| Compound | Symmetry | System | Theory | Remark | ²⁷Al isotropic hyperfine coupling constant [MHz] | Axial part b of the aluminum-27 hyperfine interaction (A∥ = A_iso + 2b) [MHz] |
|---|---|---|---|---|---|---|
| alpha-aluminum oxide | - | complex formed by a carbon substitutional on aluminum and a germanium substitutional on aluminum, charge -1, spin 1/2, about C3 symmetry, nucleus: Al with 6 O at 1.84 to 1.98 Å, 3.1 Å from the atom with the most spin, mean of 3 alike | HSE06 | this charge is never the stable one; the isotropic part lacks core polarization | 4.37 | 0.67 |
| wurtzite AlN | P63mc | Ca on Al's site next to a vacancy of N, charge -1, spin 1/2, about C1 symmetry, nucleus: Al with 3 N at 1.88 to 1.94 Å, 3.17 Å from the atom with the most spin | PBEsol on HSE06 geometries | the isotropic part lacks core polarization | 111 | 10.2 |